Computed values

[r²SCAN+rVV10] α-cristobalite SiO2(101) with 4.9 single silanols per nm², surface O atom (bonded to H and Si, and to Ta of the adsorbate; donating an H bond to O; 0.1 Å below the adsorbate-free surface's top heavy atom) beside the adsorbed product of the step O-H* + TaCl5 → O-TaCl4* + HCl, coverage 0.61 per nm² (remark: the product may have lower forms): d_O-H = 0.98 Å, d_O-Si = 1.68 Å, surface–adsorbate O–Ta bond length = 2.34 Å, H···acceptor distance of the hydrogen bond donated to O = 2.11 Å